Compound; Space group; Case; Functional; Remark; Result
OSiSr3; Pnma; -; DFT (r2SCAN); -; "Fröhlich binding energy for holes 17 meV; Fröhlich binding energy for electrons 15 meV"
Bi2CuIrO8; Cmmm; 600 K; DFT (r2SCAN); "metallic, and in good metals electrons carry most of the heat; the lattice part leaves out scattering by electrons, so may be too high"; "grain-interior phonon thermal conductivity parallel to a at 100 nm grain size 2.7 W m⁻¹ K⁻¹; lattice thermal conductivity along the b axis within a single 100 nm grain 2.8 W m⁻¹ K⁻¹; single-grain lattice thermal conductivity κl (c axis, 100 nm grain) 2.4 W m⁻¹ K⁻¹"